Calculated properties

## Cr8Co (I4/mmm), +2.4% uniaxial strain along [100]
MEAM (force field) results
E_strain: 4.240 meV atom⁻¹
uniaxial stress (+ tensile, − compressive): 4.597 GPa

## ZrTi2C3 (Immm), +2.4% shear strain between [100] and [001]
PET-OMAD-S (machine-learned potential) results
E_strain: 3.751 meV atom⁻¹
shearing stress: 4.617 GPa

## Cr2 N4 Nb1 W4 Zr1 (I4mm), uniaxial strain ε = +1.2% along [001]
PBEsol results
remark: doubtful
E_strain: 2.326 meV atom⁻¹

## Ge1 Sb2 Te4 (R-3m), ε_biax = +4.5% in the (0001) plane
PET-OMat-S (machine-learned potential) results
E_strain: 13.54 meV atom⁻¹
avg. in-plane stress (+ = tension): 1.472 GPa

## Al1 Nb2 Ru4 Ti1 (R-3m), ε_biax = -2% in the (0001) plane
SevenNet-0 (machine-learned potential) results
E_strain: 7.680 meV atom⁻¹
avg. in-plane stress (+ = tension): -4.166 GPa

## corundum-type Ga2O3, under +0.75% shear between [0001] and [11-20]
PET-OMAD-S (machine-learned potential) results
E_strain: 0.148 meV atom⁻¹
shearing stress: 0.619 GPa

## Cu1 Ga3 Y2 Zn4 (P-4m2), ε_biax = +2% in the (100) plane
SevenNet-0 (machine-learned potential) results
E_strain: 2.464 meV atom⁻¹
avg. in-plane stress (+ = tension): 1.076 GPa

## CH4N2Se (P-421m), ε_biax = +3% in the (001) plane
MACE-MPA-0+D3(BJ) (machine-learned potential) results
E_strain: 1.518 meV atom⁻¹
avg. in-plane stress (+ = tension): 0.482 GPa

## Hf2SnS5Se (P3m1), +3% biaxial strain in the (0001) plane
PET-OMat-S+D3(BJ) (machine-learned potential) results
E_strain: 18.98 meV atom⁻¹
avg. in-plane stress (+ = tension): 4.277 GPa

## Cu1 Ni1 Pd1 Sn1 (Pmmm), under +1.2% shear between [001] and [010]
MACE-MPA-0 (machine-learned potential) results
E_strain: 0.380 meV atom⁻¹
shearing stress: 0.697 GPa

## Ba1 Ca1 H1 N1 (P63mc), ε = +2.4% along [0001], all other strain components zero
TM results
E_strain: 2.392 meV atom⁻¹
uniaxial stress (+ tensile, − compressive): 1.728 GPa

## Ge4 Pb1 Si10 Sn1 (Amm2), ε_biax = -0.75% in the (010) plane
GFN1-xTB (tight binding) results
E_strain: 1.063 meV atom⁻¹
avg. in-plane stress (+ = tension): -0.969 GPa

## Sn1 Te8 Ti1 Zr2 (C2/m), under biaxial strain of +3% in the (001) plane, other dimensions fixed
rev-vdW-DF2 results
remark: doubtful
E_strain: 12.57 meV atom⁻¹

## Ba2 Fe3 O8 Y1 (P4/mmm), ε_biax = -0.75% in the (100) plane
CHGNet 0.3.0 (machine-learned potential) results
E_strain: 0.605 meV atom⁻¹
avg. in-plane stress (+ = tension): -0.996 GPa

## Hf5 Rh1 Ru4 (P4/mmm), under biaxial strain of +2% in the (001) plane, other dimensions fixed
PET-OMat-S (machine-learned potential) results
E_strain: 18.46 meV atom⁻¹
avg. in-plane stress (+ = tension): 8.312 GPa

## Ga2 In2 S1 Te5 (Cm), ε_biax = +1.5% in the (100) plane
PET-OMAD-S (machine-learned potential) results
E_strain: 2.568 meV atom⁻¹
avg. in-plane stress (+ = tension): 0.852 GPa

## SnGe11 (C222), -1% biaxial strain in the (010) plane
r2SCAN results
E_strain: 2.188 meV atom⁻¹
avg. in-plane stress (+ = tension): -1.466 GPa

## Ir6 Nb1 Ta1 (P-6m2), ε_biax = +3% in the (0001) plane
SevenNet-0 (machine-learned potential) results
E_strain: 18.22 meV atom⁻¹
avg. in-plane stress (+ = tension): 6.066 GPa

## trigonal Se, under +2.25% shear between [0001] and [1-100]
rev-vdW-DF2 results
remark: doubtful: it relaxed to a cell whose proportions differ from the given one's by over 8%
E_strain: 1.389 meV atom⁻¹
shearing stress: 0.798 GPa

## Cd2 Zr1 (I41/amd), ε_biax = -2.25% in the (001) plane
PET-OMAD-S (machine-learned potential) results
E_strain: 7.827 meV atom⁻¹
avg. in-plane stress (+ = tension): -2.853 GPa

## La2 Na1 O6 Ta1 (P21/c), ε_biax = -1% in the (001) plane
PET-OMAD-S (machine-learned potential) results
E_strain: 1.505 meV atom⁻¹
avg. in-plane stress (+ = tension): -1.770 GPa

## Mg14Si5O24 (Pbam), +1% biaxial strain in the (001) plane
PBEsol results
E_strain: 1.966 meV atom⁻¹
avg. in-plane stress (+ = tension): 3.167 GPa

## BaCaSr2Zn2Bi4 (Cm), -1.5% biaxial strain in the (001) plane
PET-OMat-S (machine-learned potential) results
E_strain: 2.741 meV atom⁻¹
avg. in-plane stress (+ = tension): -0.859 GPa

## kesterite-type Cu2ZnGeTe4, uniaxial strain ε = +0.5% along [001]
PET-OMAD-S (machine-learned potential) results
E_strain: 0.083 meV atom⁻¹
uniaxial stress (+ tensile, − compressive): 0.198 GPa